Crystal	Symmetry	System	Method	E_surf [J m-2]	measured
Ga-I (001) surface	-	film 9.3 angstroms in thickness	PBE	0.56	Ga (Cmce): mean surface energy = 0.77 J/m² (293 K)
protactinium antimonide (PaSb2)	P4/nmm	(100) slab, film 6.4 angstroms in thickness	MACE-MPA-0 (machine-learned potential)	1.04	-